First-principles data

Crystal	Case	Theory	Remark	Result
methyl-terminated amorphous SiO<sub>2</sub> with residual OH (2.8 Si-CH<sub>3</sub> and 1.4 OH per nm²), a model of SiOCH	reaction C5HF6O2* + H2 → Hhfac + H* at a full inhibitor layer of hexafluoroacetylacetone (enol) (bound by Hhfac + OH* → C5HO2F6* + H2O; 0.7 per nm²), lateral cell area 1.45 nm², under 10 Pa of gas	transition-state theory on rev-vdW-DF2//r²SCAN+rVV10	r2SCAN+rVV10 missed its lab check on layers' densities and losses; one patch of a glass that a learned potential made; the slab may have a lower form	Arrhenius activation energy E<sub>a</sub> with the adsorbed state as initial state, T = 250 °C 1.67 eV; log10[k(250 °C)/s⁻¹] for the adsorbed precursor state reacting -7.3; common logarithm of the rate coefficient for the reverse process (per second) at 250 °C 0.0; log10 of the reaction probability at 250 °C -19.8
Cu2O(100) with 5.6 bridging OH per nm² (a model of copper's native oxide), carrying the product of RuCp2 → C10H9Ru* + H* (by C-H scission, and then H2O leaves to the gas, taking the surface's OH with it)	reaction Ru(C5H5)(C5H4)* + H2 → RuH(C5H4)* + CpH, lateral cell area 1.43 nm², under 10 Pa of gas	transition-state theory on optB88-vdW//r²SCAN+rVV10	not checked against measurements; the precursor's own reaction is doubtful	Arrhenius activation energy E<sub>a</sub> with the adsorbed state as initial state, T = 250 °C 1.57 eV; log10[k(250 °C)/s⁻¹] for the adsorbed precursor state reacting -4.2; common logarithm of the rate coefficient for the reverse process (per second) at 250 °C 11.6; Arrhenius activation energy for desorption of the gaseous product at 250 °C 1.10 eV; log10(k<sub>des</sub>/s⁻¹) of the gaseous product at 250 °C 7.2; log10 of the reaction probability at 250 °C -20.9